Crystal & Space group & System & Method & Remark & Result \\
\hline
Pb$_{6}$S$_{5}$Te & #12 & - & HLE16 & doubtful & hole mass (harmonic mean over directions) 0.238 m_e \\
LaMoN3 & P21/m & - & HSE06 & doubtful & hole mass (harmonic mean over directions) 1.474 m_e \\
FrNaH2 & P4/nmm & - & MS-PBEl & - & hole mass (harmonic mean over directions) 1.558 m_e \\
HfMoO$_{5}$ & #6 & - & SCAN & doubtful & hole mass (harmonic mean over directions) 2.741 m_e \\
Ag$_{4}$Al$_{3}$GaS$_{8}$ & #5 & - & rMS-RPBEl & doubtful & hole mass (harmonic mean over directions) 0.911 m_e \\
Mg$_{2}$VI$_{6}$ & #12 & - & HSE06+D3(BJ) & - & hole mass (harmonic mean over directions) 2.189 m_e; largest spin moment on one atom 2.815 μB \\
LaCu$_{2}$InO$_{4}$ & #164 & - & PBEsol & - & hole mass (harmonic mean over directions) 1.892 m_e; shear modulus (Hill average) 23.17 GPa; Young's modulus (Hill average) 65.06 GPa; elastic constant C11 141.8 GPa; elastic constant C12 77.98 GPa \\
TiSn3S8 & P2/m & sheet, 2 layers & LDA & - & hole mass (harmonic mean over directions) 0.293 m_e \\